Compound & Symmetry & Case & Theory & Remark & Work function [eV] \\
\hline
(010) Hf$_{2}$S$_{3}$ surface & C2/m & t$_{film}$ = 5.3 Å & HSE03 & - & 4.30 \\
WIrCo2 & - & (010) film, about 9 Å thick ({10-10} on the underlying hexagonal axes), with Rh for the outermost Ir & GGA-PBEsol & - & 4.93 \\
Au8Ag & I4/mmm & (110) surface, 18.3 Å film & MS0 & - & 5.16 \\
Ti2VGe2 & P4/mbm & (100) surface, 13.1 Å film & GGA-PBEsol & - & 4.08 \\
(010) Mg$_{13}$Mn surface & C2/m & t$_{film}$ = 8.7 Å & GGA-PBEsol & not the ground state & 3.48 \\
(110) MnNiN$_{2}$ surface & I$\bar{4}$2d & t$_{film}$ = 4.5 Å & HSEsol & - & 5.00 \\
SnSeTe & - & indium-on-tin substitution (In$_{Sn}$) in a sheet, on 1 of 8 sublattice sites & DFT-LDA & doubtful & 5.67 \\
(010) Sc$_{6}$Au$_{5}$Ga surface & Cmmm & t$_{film}$ = 21.4 Å & HISS & - & 3.86 \\
(100) Pd$_{4}$Au$_{4}$Ag surface & I4/mmm & t$_{film}$ = 4.2 Å & r²SCAN & - & 5.16 \\
(100) Y$_{4}$AsTe$_{3}$ surface & I4/mmm & t$_{film}$ = 12.0 Å & HSE & - & 2.99 \\
Co4Pt5Zn & P4/mmm & (110) surface, 3.8 Å film & HSE & doubtful: the run may have ended in a false, metastable or unconverged electronic or spin state & 4.97 \\
RhPtNiGa & F-43m & (110) surface, 6.3 Å film & N12 & - & 4.64 \\
(100) HfGeS surface & P4/nmm & t$_{film}$ = 9.0 Å & r²SCAN & - & 4.53 \\
(100) RhPt$_{3}$ surface & I4/mmm & t$_{film}$ = 3.9 Å & r²SCAN & - & 5.67 \\
(10$\bar{1}$1) Mg$_{2}$ScPd$_{2}$ surface & P$\bar{3}$m1 & t$_{film}$ = 12.7 Å & TM & - & 3.69 \\
Sr$_{3}$Al$_{2}$Ge$_{2}$ & - & (010) surface slab, roughly 7 Å in thickness, outermost Al sites occupied by Ga & GGA-PBEsol & - & 3.36 \\
(11$\bar{2}$0) LaNiGe surface & P6$_{3}$/mmc & t$_{film}$ = 6.2 Å & HISS & - & 3.46 \\
MoRu$_{2}$Ni & - & (100) surface slab, ~8 Å thick ({11-20} of the parent hexagonal lattice) & optB88-vdW & - & 4.67 \\
V2Mo13 & P-1 & (010) surface, 12.7 Å film & HSE & - & 4.03 \\
TiTaAlN & P-6m2 & (11-20) surface, 4.5 Å film & HSE & - & 3.70 \\
(110) Sc$_{3}$Te$_{4}$ surface & C2/m & t$_{film}$ = 11.6 Å & HSE & - & 3.99 \\
CaPtCuGa2 & I-4m2 & (100) surface, 8.2 Å film & vdW-DF-cx & - & 3.43 \\
(110) GaSn$_{2}$Bi surface & I$\bar{4}$2d & t$_{film}$ = 6.8 Å & GGA-PBEsol & doubtful & 4.27 \\
Ta3Mo4Cr & P4/mmm & (110) surface, 11.1 Å film & GGA-PBEsol & - & 4.66 \\
(100) Ta$_{4}$Ga$_{2}$N surface & Pbam & t$_{film}$ = 7.2 Å & r²SCAN & - & 4.41 \\
La3Ga2Ge4 & C2/m & (010) surface, 8.5 Å film & r²SCAN & - & 3.73 \\
TbAg2Si2 & I4/mmm & (100) surface, 4.1 Å film & GGA-PBEsol & - & 4.07 \\
FeIr2Ni & I-4m2 & (100) surface, 5.5 Å film & r²SCAN & doubtful & 5.06 \\
(100) MoPtNi$_{2}$ surface & I4/mmm & t$_{film}$ = 9.3 Å & r²SCAN & - & 4.89 \\
(100) TiNi$_{5}$Cu$_{2}$ surface & I4/mmm & t$_{film}$ = 9.0 Å & DFT-LDA & - & 4.55 \\
(100) orthorhombic Ag$_{3}$Sn surface & - & t$_{film}$ = 4.8 Å & DFT-LDA & doubtful & 4.80 \\
(010) BaPt$_{2}$InSn surface & P2$_{1}$/m & t$_{film}$ = 7.0 Å & HSE & - & 3.41 \\